Computed values

We ran r2SCAN on orthorhombic MoNbTa14 (Cmmm, #65) and found that its DOS at the Fermi level (SOC included) is 1.16 per eV per atom.
We ran r2SCAN on orthorhombic Ga5Ir3La2 (Ibam, #72) and found that its DOS at the Fermi level (SOC included) is 0.46 per eV per atom.
We ran r2SCAN on tetragonal Co3Ni4W (I4/mmm, #139) and found that its DOS at the Fermi level (SOC included) is 0.72 per eV per atom and its binding energy per atom relative to free atoms (SOC included) is 4.92 eV/atom.
When monoclinic Al2Au3Mg2 (C2/m, #12) is calculated with r2SCAN, the DOS at the Fermi level (SOC included) is 0.32 per eV per atom.
We ran r2SCAN on Fe2RhAu (Pmmm) and found that its DOS at the Fermi level (SOC included) is 0.76 per eV per atom.
We ran r2SCAN on tetragonal BiLaPd6 (P4/mmm, #123) and found that its DOS at the Fermi level (SOC included) is 0.29 per eV per atom.
When monoclinic CaGe2Pt3 (C2/m, #12) is calculated with r2SCAN, the DOS at the Fermi level (SOC included) is 0.34 per eV per atom.
When tetragonal Au2MgMn (P4/mmm, #123) is calculated with r2SCAN, the DOS at the Fermi level (SOC included) is 0.34 per eV per atom.
When rhombohedral Co3Se2Sn2 (R-3m, #166) is calculated with r2SCAN, the DOS at the Fermi level (SOC included) is 0.30 per eV per atom.
When tetragonal Cr3IrRh4 (I4/mmm, #139) is calculated with r2SCAN, the DOS at the Fermi level (SOC included) is 0.79 per eV per atom and the binding energy per atom relative to free atoms (SOC included) is 4.90 eV/atom.
When monoclinic CoCsSe3U (P21/m, #11) is calculated with r2SCAN+rVV10, the DOS at the Fermi level (SOC included) is 0.33 per eV per atom.
When tetragonal Bi2La4Sn (I-42d, #122) is calculated with r2SCAN+rVV10, the DOS at the Fermi level (SOC included) is 0.74 per eV per atom.
When orthorhombic Al5BaCuIr (Imm2, #44) is calculated with r2SCAN, the DOS at the Fermi level (SOC included) is 0.28 per eV per atom.
We ran r2SCAN on rhombohedral BBa2Pd6Sn (R-3m, #166) and found that its DOS at the Fermi level (SOC included) is 0.55 per eV per atom.
When tetragonal La5SrTe8 (I-4, #82) is calculated with r2SCAN+rVV10, the DOS at the Fermi level (SOC included) is 0.59 per eV per atom.
We ran r2SCAN+rVV10 on Sc5Te6 (P-3m1) and found that its DOS at the Fermi level (SOC included) is 0.51 per eV per atom.
When tetragonal FeMn6Pt (P4/mmm, #123) is calculated with r2SCAN, the DOS at the Fermi level (SOC included) is 0.52 per eV per atom and the binding energy per atom relative to free atoms (SOC included) is 3.83 eV/atom.
When orthorhombic Ag2AlAu4 (Cmmm, #65) is calculated with r2SCAN, the DOS at the Fermi level (SOC included) is 0.25 per eV per atom.
When monoclinic IrMg2Rh (Cm, #8) is calculated with r2SCAN, the DOS at the Fermi level (SOC included) is 0.28 per eV per atom and the binding energy per atom relative to free atoms (SOC included) is 4.16 eV/atom.
When tetragonal FeRu2Ta3 (P4/mmm, #123) is calculated with r2SCAN, the DOS at the Fermi level (SOC included) is 0.54 per eV per atom and the binding energy per atom relative to free atoms (SOC included) is 6.86 eV/atom.
When tetragonal AlGaIr2Ni2Ti2 (P-4m2, #115) is calculated with r2SCAN, the DOS at the Fermi level (SOC included) is 0.33 per eV per atom.
We ran r2SCAN on monoclinic FeRh3Sb8 (P2/m, #10) and found that its DOS at the Fermi level (SOC included) is 0.24 per eV per atom.
When orthorhombic Au3La4Pd (Pmm2, #25) is calculated with r2SCAN, the DOS at the Fermi level (SOC included) is 0.77 per eV per atom.
We ran r2SCAN+rVV10 on orthorhombic Nb3Se2Te6W (Imm2, #44) and found that its DOS at the Fermi level (SOC included) is 0.42 per eV per atom.
We ran r2SCAN+rVV10 on triclinic Ag2Br8PtTl (P-1, #2) and found that its DOS at the Fermi level (SOC included) is 0.24 per eV per atom.
We ran r2SCAN+rVV10 on Pb4PuTe5 (I4/mmm) and found that its DOS at the Fermi level (SOC included) is 0.72 per eV per atom.
We ran r2SCAN on MnAu6Ga2 (C2/c) and found that its DOS at the Fermi level (SOC included) is 0.30 per eV per atom.
We ran r2SCAN+rVV10 on Zr2TaSe6 (C2/m) and found that its DOS at the Fermi level (SOC included) is 0.31 per eV per atom.
We ran r2SCAN on Mg4AgAu2 (R-3m) and found that its DOS at the Fermi level (SOC included) is 0.29 per eV per atom.
When CrMnIrGa (F-43m) is calculated with r2SCAN, the DOS at the Fermi level (SOC included) is 0.40 per eV per atom.
We ran r2SCAN on Sr3Pt3Al2 (Pnma) and found that its DOS at the Fermi level (SOC included) is 0.30 per eV per atom.
When monoclinic Se3Tl3U (P21/m, #11) is calculated with r2SCAN+rVV10, the DOS at the Fermi level (SOC included) is 0.31 per eV per atom.